Computed values

amorphous Ga-Zn-O with Ga:Zn = 1:2, H atom (neighbours Ga at 1.67 Å (which has 4 O), Zn at 1.75 Å (3 O); nearest O at 2.75 and 2.92 Å) at an O vacancy holding one H (charge 0; as H on metal; the missing O was bonded to 2 Ga and 1 Zn; nearest metals Zn at 1.7 Å, Ga at 2.1 Å, Ga at 2.1 Å, Ga at 3.4 Å and Zn at 3.4 Å) by LAK on r²SCAN geometries (remark: a learned potential made the glass; it may ionize in a larger cell; this form is never the stable one in HSE06) -> s-orbital spin population in the atom's PAW sphere 0.012 electrons
gaseous AlH2(NHtBu), name: (tert-butylamido)dihydridoaluminium by binary-encounter-Bethe (BEB) theory on G0W0 levels//ωB97X-D3(BJ) (remark: not checked against measurements) -> electron collisional ionisation rate coefficient in a Maxwellian plasma with kT_e = 2 eV 4.2e-16 m³/s, electron collisional ionisation rate coefficient in a Maxwellian plasma with kT_e = 3 eV 3.6e-15 m³/s, electron collisional ionisation rate coefficient in a Maxwellian plasma with kT_e = 5 eV 2.4e-14 m³/s, electron collisional ionisation rate coefficient in a Maxwellian plasma with kT_e = 10 eV 1.3e-13 m³/s